First-principles data

ωB97M-V//ωB97X-D3(BJ) run on gaseous Rh(C4H6), name: (butadiene)rhodium finished: Rh 4d share of the orbital emptied by vertical ionization = 58 %, C 2p share of the orbital emptied by vertical ionization = 36 %, root-mean-square radius of the orbital emptied by vertical ionization = 1.7 Å
optB88-vdW//rev-vdW-DF2 run on Al(C5H7O2)(CH₃) adsorbed on Mo(111), acac: acetylacetonate (remark: the same calculation in rev-vdW-DF2 missed its lab check) finished: formation energy (against Al(s), CH4(g), H2O(g) and H2(g)) = 0.72 eV
r2SCAN+rVV10 run on H-passivated Si(100)-(2×1), each dimer atom bonded to one H, reaction Si-H* + BCl3 → Si-BCl2* + HCl (ligand exchange on a hydrogen-ended surface), 1.18 nm² surface cell finished: H-Cl distance at the transition state (a bond that the reaction forms) = 1.56 Å, B-Si distance at the transition state (a bond that the reaction forms) = 2.16 Å, Si-H distance at the transition state (a bond that the reaction breaks) = 1.91 Å, B-Cl distance at the transition state (a bond that the reaction breaks) = 2.33 Å, lower bound on the transition state's imaginary frequency = 673 cm-1
PBE0-D3(BJ)//ωB97X-D3(BJ) run on the gas-phase dissociative electron attachment e⁻ + NiCl2(cod) → NiCl2⁻ + cod, cod: 1,5-cyclooctadiene (remark: not checked against measurements) finished: thermochemical threshold energy at 0 K = -1.57 eV
rev-vdW-DF2 run on Co(acac)2 adsorbed on Al/Co-terminated CoAl(110) precovered with 4.4 C2H5 per nm², 1.6 nm² cell, acac: acetylacetonate finished: longest C-C bond length within the adsorbate = 1.51 Å, Co-O bond length within the adsorbate = 1.84 Å, C-O bond length within the adsorbate = 1.29 Å
r2SCAN+rVV10//rev-vdW-DF2 run on I transfer from adsorbed SiI₂ to the Ni/Si-terminated NiSi(010) surface (unit cell with b < a < c) to give SiI* and I* (remark: not checked against measurements) finished: reaction energy (each species adsorbed separately) = -0.28 eV
r2SCAN run on interstitial O in amorphous InGaZnO4 of low density (5.53 g/cm³), at a site where it rests at charge 0 as a peroxide ion, with O bonded to Ga at 1.87 Å, Zn at 1.95 Å, and O bonded to Zn at 1.96 Å, Zn at 2.19 Å (remark: a learned potential made the glass; not checked against measurements, and a related check on crystals missed; a single hole may be bound too weakly; one site in one model) finished: transition level below conduction band (-1/-2) = 0.65 eV, transition level above valence band (-1/-2) = 0.84 eV
r2SCAN run on alumina (space group R-3c), decohesion between adjacent (10-11) planes, corundum structure, cleaved between layers 0.44 Å apart, both surfaces O-terminated finished: rigid separation energy (at a rigid opening of 0.15 Å) = 0.264 J/m², rigid separation energy (at a rigid opening of 0.3 Å) = 0.878 J/m², rigid separation energy (at a rigid opening of 0.45 Å) = 1.646 J/m², rigid separation energy (at a rigid opening of 0.51 Å) = 1.968 J/m², rigid separation energy (at a rigid opening of 0.6 Å) = 2.451 J/m², rigid separation energy (at a rigid opening of 0.8 Å) = 3.466 J/m²